| Compound | System | Method | Remark | Result |
|---|---|---|---|---|
| slab model of the orthorhombic Pca21 Hf<sub>0.5</sub>Zr<sub>0.5</sub>O<sub>2</sub> (100) surface (free-standing, 6 cation layers) | polar axis c, Hf and Zr in alternate planes, 1×2 cell, bare, doped with 1 Y for Hf and 1 interstitial H per 51 Å² cell, dopants in the middle layers | r²SCAN+rVV10 | not checked against measurements; the doped film is only metastable | solution energy (taking up bixbyite Y2O3 and H2O and giving off monoclinic HfO2) 0.191 eV per Y |
| a free-standing (-111) film of 6 cation layers cut from monoclinic (P21/c) ZrO2 | with 2 H2O taken up on each face, doped with 2 Y for Zr and 1 O vacancy per 44 Å² cell, dopants in the second cation layer | one-shot HSE06 on r²SCAN+rVV10 orbitals and geometries | not checked against measurements | solution energy (taking up bixbyite Y2O3 and giving off monoclinic ZrO2) 0.472 eV per Y |